| compound | case | functional | remark | back-bond scission count per cell |
|---|---|---|---|---|
| initially unpassivated molybdenum (211) surface with nitrogen adsorbed to an areal density of 12.4 atoms/nm² | 0.97 nm^2 surface supercell | r2SCAN+rVV10 | a rebuilt layer, which a real surface needn't reach; r2SCAN+rVV10's magnetism here may be an artefact | 3 |
| originally adsorbate-free Si(111) in the (2×2) adatom/rest-atom reconstruction, with 7.8 I nm⁻² added by adsorption | 1.53 nm^2 surface supercell | r2SCAN+rVV10 | a rebuilt layer, which a real surface needn't reach | 9 |
| initially unpassivated tungsten (110) surface with nitrogen adsorbed to an areal density of 14.2 atoms/nm² | 0.85 nm^2 surface supercell | r2SCAN+rVV10 | a rebuilt layer, which a real surface needn't reach | 7 |
| initially bare ZrN(100), after adsorbing 7.2 H per nm² | 0.84 nm² cell | r2SCAN+rVV10 | a rebuilt layer, which a real surface needn't reach | 1 |
| Ge(111):H (one H per top Ge atom) after 4.8 nm⁻² of the H is displaced by Cl | 1.25 nm^2 surface supercell | r2SCAN+rVV10 | - | 0 |